compound, space group, case, functional, result
orthorhombic CaTa₂O₆, Pnma, -, DFT-r2SCAN, shear modulus of elasticity 85 GPa; elastic modulus (E) 213 GPa
tetragonal KBiOTe, P4/nmm, -, DFT-HSE06, "theoretical smallest direct band-gap energy E_g,dir 1.12 eV; theoretical E_g^SOC 0.54 eV; density 6.48 g/cc; energy relative to the most stable decomposition products 202 meV per atom"
cubic TaNbRe₂, Fm3̄m, -, DFT-PBEsol, cell volume per atom 15.9 Å³ per atom
(001)-oriented monoclinic NdCo₂Al surface, C2/m, -, RPBE, RPBE-calculated hydrogen adsorption energy ΔE_H* -0.51 eV; RPBE-calculated nitrogen adsorption energy ΔE_N* -1.01 eV; RPBE adsorption energy difference E_ads(H) − E_ads(N) 0.50 eV
monoclinic Ca₇CdZn₁₆Sb₁₆, C2/m, -, HSEsol, magnetic moment 0.00 μB/atom
tetragonal Ra₂PoO₄, I4/mmm, -, DFT-r2SCAN, heat of formation -2.11 eV/atom
Li2PbO2, I4/mmm, (001) surface, DFT-r2SCAN, surface energy 0.03 J m⁻²
rhombohedral Sc₅Zr₃N₈, R3̄m, -, r2SCAN+rVV10, shear modulus of elasticity 179 GPa; elastic modulus (E) 428 GPa
MgZnGaBr7, Cc, (11-1) surface, DFT-r2SCAN, surface energy 0.14 J m⁻²
orthorhombic MnGe₂O₆, Pbcn, -, DFT-r2SCAN, theoretical band-gap energy 2.13 eV
rhombohedral CuMgScS₃, R3m, -, DFT-r2SCAN, cell volume per atom 19.6 Å³ per atom
chalcopyrite AgAlTe₂, -, -, DFT-r2SCAN, density 5.27 g/cc; energy relative to the most stable decomposition products -49 meV per atom; E_coh 3.19 eV/atom
(130)-oriented orthorhombic Y₂NiSn₆ surface, Cmmm, spin polarization neglected, DFT-r2SCAN, surface energy 0.84 J m⁻²
(112̄0)-oriented rhombohedral GaAl₃Ge₂SbAs₃ surface, R3m, -, RPBE, RPBE-calculated nitrogen adsorption energy ΔE_N* 0.81 eV
cubic In₂SiF₆, Fm3̄m, -, DFT-r2SCAN, B_0 24 GPa
CsNb3Ge5, P6/mmm, -, r2SCAN+rVV10, heat of formation -0.19 eV/atom
tetragonal NaTi₄Ta₁₄Re₁₆Bi₄, P4/mmm, -, DFT-r2SCAN, mean specific surface energy of the Wulff polyhedron 0.67 J m⁻²; surface area fraction of the dominant form on the equilibrium crystal shape 82 %; flatness of the Wulff polyhedron 8.74; elongation of the Wulff polyhedron 1; sphericity (Wulff construction) 0.47
TaSe2, Ama2, -, r2SCAN+D4, sliding energy barrier 0.15 meV/Å²; energy barrier for interlayer sliding at the more resistant gap if two exist 0.15 meV/Å²
(110)-oriented orthorhombic Mn₃NiGe₃ surface, Pnma, -, DFT-r2SCAN, surface energy 1.13 J m⁻²
trigonal Y₃Ag₂In, P3̄m1, point defect Va(In)⁰, DFT-r2SCAN, total magnetic moment difference (cell with one vacancy minus perfect cell) 0.00 Bohr magnetons
CsTa6Si6N15, P-62m, -, DFT-r2SCAN, density 7.54 g/cc; energy relative to the most stable decomposition products 26 meV per atom; E_coh 6.56 eV/atom; density of states at the Fermi level 0.19 per eV per atom
monoclinic Sr₃Ir₂O₇, P2/c, -, DFT-r2SCAN, shear modulus of elasticity 53 GPa; elastic modulus (E) 143 GPa
rhombohedral Sr₂NCl, R3̄m, -, r2SCAN+rVV10, shear modulus of elasticity 34 GPa; elastic modulus (E) 86 GPa
monoclinic Ag₂₄CAs₇HS₃₁, Cm, -, r2SCANh, heat of formation -0.15 eV/atom
tetragonal BaLaH₃O, P4/nmm, -, r2SCAN+rVV10, B_0 54 GPa
tetragonal Cu₄Ga₃AlTe₈, P4̄, -, r2SCAN+rVV10, heat of formation -0.34 eV/atom
trigonal SbAs₂I₉, P3, point defect Ge(As), "the study of a defect (r2SCAN+rVV10, along one configuration coordinate)", acceptor emission bandwidth at RT 0.32 eV; Huang-Rhys factor of the defect 20.5
Ca4MgTe2S3, R-3m, -, r2SCAN+rVV10, cell volume per atom 25.1 Å³ per atom
trigonal Hf₅Zr₃As₂N₈Te₂, P3m1, -, DFT-r2SCAN, shear modulus of elasticity 63 GPa; elastic modulus (E) 164 GPa
Cr2B, I4/mcm, -, DFT-r2SCAN, heat of formation -0.22 eV/atom
alumotantite (AlTaO₄), -, -, DFT-r2SCAN, heat of formation -3.21 eV/atom
hexagonal Ca₂ThF₆, P6₃/mmc, -, DFT-r2SCAN, electronic contribution to the dielectric constant from r2SCAN 4.18